crystal & symmetry & theory & bulk modulus [GPa] \\
\hline
orthorhombic Sr$_2$PdPtGa$_4$ & #38 & r2SCAN meta-GGA & 61 \\
monoclinic CuInHfS$_3$ & #11 & r2SCAN meta-GGA & 41 \\
rhombohedral Sc$_2$Cu$_7$ & #166 & r2SCAN meta-GGA & 128 \\
monoclinic Ba$_2$AlGe & #11 & r2SCAN meta-GGA & 28 \\